La6Bi3PS2 (C2/m); DFT (r2SCAN); mean distance from the S site to its 6 nearest neighbours: 3.069 Å
Ca3Sc3Sn2TaO14 (P321), at 6 GPa; hybrid DFT (HSE06); volume: 13.4 Å³ per atom
MnFeCo4Ga2 (R-3m), R-3m order with 100% unlike pairs; DFT (r2SCAN); lattice constant a: 4.015 Å; lattice constant c: 19.67 Å; density: 8.816 g/cm³; mean distance to the nearest neighbour: 2.443 Å
RbKZrCl6 (I-4); PET-OMAD-S+D3(BJ) (machine-learned potential); energy of formation: -2.10 eV per atom
Pd2CuIn (P4/mmm); DFT-LDA (remark: doubtful); mean Fermi velocity: 6.023 10⁵ m/s
Pb4Al6O12Te (I-43m); DFT (r2SCAN); calculated smallest direct gap: 2.791 eV
GeFBr (P21/m), on the lattice of SnFBr; hybrid DFT (HSE06); mean electron mass: 0.76 electron masses
C6H6Ga2F2O4 (P-1); SevenNet-0+D3(BJ) (machine-learned potential); lowest optical phonon at the zone centre (negative if imaginary): 56.96 cm⁻¹
NbS2 (Pa-3); DFT (r2SCAN) (remark: doubtful: it includes the strain energy of another functional's geometry); energy relative to the P63/mmc structure: 395.6 meV/atom
LuGaSn2 (P4/nmm); MS-PBEl (remark: doubtful: it includes the strain energy of another functional's geometry); energy of formation: -0.40 eV per atom
CoNi4Fe3 (I4/mmm), on the lattice of CoPt4Fe3; DFT (PBEsol) (remark: doubtful); mean distance to the nearest neighbour: 2.642 Å; mean distance from the Ni site to its 12 nearest neighbours: 2.659 Å
MoNi4 (R-3m), on the lattice of MoPd4; PBEsol+DMFT; largest lasting moment of a d shell in the paramagnet: 0.593 μB; largest instantaneous moment of a d shell: 1.817 μB; mass enhancement of the quasiparticles: 2.825
Zn7S5SeTe (R3m); DFT (PBEsol); volume: 20.9 Å³ per atom
Sr2RuAlO6 (Fm-3m), +2% biaxial strain in the (001) plane, other dimensions held; hybrid DFT (HSE06) (remark: not the ground state); net moment: 0.30 μB per atom
TaPtS2Se2 (Cm); BEEF-vdW; density of states within about 0.2 eV of the Fermi level: 0.575 states/eV per atom
V2MoSi5C8 (R3m); DFT (r2SCAN); density: 4.116 g/cm³; mean distance to the nearest neighbour: 1.904 Å; lattice constant a: 3.092 Å; lattice constant c: 63.47 Å; mean distance from the V site to its 4 nearest neighbours: 1.957 Å
Fe5Ni6Al (Immm); DFT (r2SCAN); energy of formation: -0.18 eV per atom
Ba2ScFeO6 (P4/mmm), P4/mmm order with 67% unlike pairs; DFT (r2SCAN); net moment: 0.34 μB per atom
W4IrPt3 (Fmm2), -1.6% uniaxial strain along [010]; BEEF-vdW; calculated band gap: 0.00 eV
C5H5N3O (P-1), at 4 GPa; rVV10; calculated band gap: 1.83 eV
UCuGa (P63/mmc); TM; density of states within about 0.2 eV of the Fermi level: 1.328 states/eV per atom; spin polarisation near the Fermi level: 53.48 %; largest spin moment on one atom: 2.484 μB
CsRb2Ag3As2 (R-3m), -4.5% biaxial strain in the (0001) plane, other dimensions held; DFT (r2SCAN); hole mass (harmonic mean over directions): 0.471 m_e; energy relative to the unstrained cell: 23.62 meV/atom; mean in-plane stress, positive in tension: -3.057 GPa
MnCo2PtNi4 (P4/mmm); MACE-MPA-0 (machine-learned potential); shear modulus (Hill average): 97.41 GPa; Young's modulus (Hill average): 250.0 GPa; elastic constant C11: 273.7 GPa; elastic constant C12: 157.5 GPa; elastic constant C13: 145.9 GPa; elastic constant C33: 285.0 GPa
V8Ni (I4/mmm); DFT (PBEsol); lowest optical phonon at the zone centre (negative if imaginary): 168.4 cm⁻¹